PbSrF6 (Fm-3m), at the lattice parameters of SrThF6 by r²SCAN → calculated smallest direct gap 4.154 eV
K2Zn2PAs (P-6m2) by HSE → calculated smallest direct gap 1.348 eV
CaSe2 (I4/mcm) by BLYP → calculated smallest direct gap 1.730 eV
Ga2Al4P5As (P3m1) by GGA-PBEsol → calculated smallest direct gap 1.591 eV
monoclinic LaS2 by DFT-LDA → calculated smallest direct gap 0.807 eV
SnPbSeTe (R-3m) by HISS → calculated smallest direct gap 0.418 eV
Ca2SrSb2 (P-3m1) by N12-SX → calculated smallest direct gap 2.379 eV
PdYAs (F-43m) by evGW0@r2SCAN → calculated smallest direct gap 0.696 eV
Zn2HgS2Se (Imm2) by LDA (VWN) → calculated smallest direct gap 0.347 eV
CdHgSeTe (Pm), -1.6% uniaxial strain along [001] by r²SCAN (remark: doubtful: the gap is so narrow that the bands may be crossed or inverted) → calculated smallest direct gap 0.057 eV
ZnMg3O4 (Pmm2), at a pressure of 16 GPa by LC-ωPBE → calculated smallest direct gap 10.55 eV
rhombohedral Bi2Te3 by M06-2X → calculated smallest direct gap 3.271 eV; vs measured: smallest direct gap = 0.18 eV
Sc2MgO4 (Cmce) by mBJ → calculated smallest direct gap 4.827 eV
NbLaBa2O6 (C2/m) by TASK → calculated smallest direct gap 4.382 eV
ZnCdMg2Se4 (P-4m2), (110) in-plane biaxial strain of +2%, no out-of-plane cell relaxation by TASK → calculated smallest direct gap 3.161 eV
Sn2Mg2Se3Te (Cm), (100) in-plane biaxial strain of -3%, no out-of-plane cell relaxation by CAM-B3LYP → calculated smallest direct gap 2.985 eV
BaW2S6 (C2/m) by HSE → calculated smallest direct gap 1.573 eV
GaIn2Al2N5 (R-3m) by TPSS → calculated smallest direct gap 1.734 eV
InGaAl2P2Sb2 (P2) by DFT-LDA → calculated smallest direct gap 0.269 eV
magnesite (MgCO3) (R-3c), -4.5% uniaxial strain along [1-100], other dimensions held by vdW-DF3-opt2 → calculated smallest direct gap 5.581 eV
AlInScN3 (P3m1), -2.25% axial strain in the [1-100] direction by HSE12 → calculated smallest direct gap 3.767 eV
Al2NP (Pmn2_1), biaxial ε∥ = +2%, (001) plane by BLYP → calculated smallest direct gap 0.397 eV
8H-SiC (P63mc), +1% biaxial strain in the (0001) plane, other dimensions held by HSE → calculated smallest direct gap 3.874 eV; vs measured: unstrained SiC (cubic, F-43m): smallest direct gap = 6.0 eV (300 K)
Ba3B2Ti3O12 (P-62m), -0.8% biaxial strain in the (0001) plane by HISS → calculated smallest direct gap 4.964 eV
1T-SnSe2, +4.5% strain along [11-20], no Poisson relaxation by revM11 → calculated smallest direct gap 5.499 eV; vs measured: unstrained SnSe2 (CdI2 type (C6), P-3m1): smallest direct gap = 1.62 eV (direct transition, optical absorption)
rock-salt SrO (Fm-3m), +1.2% shear strain between [001] and [110] by r²SCAN → calculated smallest direct gap 3.835 eV; vs measured: unstrained SrO (NaCl type, Fm-3m): smallest direct gap = 5.79 eV (single crystal, 2 K, direct gap at X point)
SnAg2MgSe4 (P-42m), -1.5% axial strain in the [001] direction by HSE → calculated smallest direct gap 0.976 eV, energy relative to the unstrained structure 0.543 meV per atom, uniaxial stress (tension positive) -0.412 GPa
Zn4Cd2MgO7 (Cm) by HSE → calculated smallest direct gap 2.462 eV
Sn2BeMgP2As2 (P1), biaxial ε∥ = +2%, (001) plane by DD-r2SCANH → calculated smallest direct gap 1.524 eV
AsF4 (P1), at a pressure of 4.5 GPa by rVV10 → calculated smallest direct gap 4.522 eV
AuAgBeGeS4 (I-4) by DFT-LDA → calculated smallest direct gap 0.242 eV
SrAl4O7 (C2/c), +2% uniaxial strain along [010] by HSE → calculated smallest direct gap 5.395 eV; vs measured: SrAl4O7 (C2/c): optical gap = 5.11 eV (powder, doped with 15% Dy3+, combustion synthesis, UV absorption)